DFT results

Formula	Space group	Functional	Result
V2MoMn3B4	Amm2, orthorhombic	r²SCAN	nearest neighbours (B–B) 1.76 Å; nearest neighbours (Mn–B) 2.19 Å; nearest neighbours (V–B) 2.26 Å; nearest neighbours (Mo–B) 2.30 Å
Rb2NaAcBr6	P2_1/c, monoclinic	r2SCAN+rVV10	energy above hull 55 meV/atom; cohesive energy 3.64 eV/atom; density 4.09 g/cm³; formation energy with spin-orbit coupling -2.082 eV/atom
Cu4Al3	R-3, rhombohedral	r²SCAN	unscreened plasma energy of free electrons 6.34 eV; lowest plasmon 16.13 eV; plasmonic quality −ε1/ε2 at 633 nm 0.16; sunlight absorbed by an opaque piece 33 %; daylight through a 10 nm film 12 %; width of hyperbolic range 0.00 eV
Ca3Pt7Si2	R-3m, rhombohedral	r²SCAN	permittivity at 633 nm (ε1) -6.4; permittivity at 633 nm (ε2) 13